Computed values

formula & space group & functional & ΔH_mix relative to Nb4AsP3 (Cm) and Ta4AsP3 (Cm) [meV per atom] \\
\hline
monoclinic Ta2Nb2AsP3 & Cm & HSE03 & -1.242 \\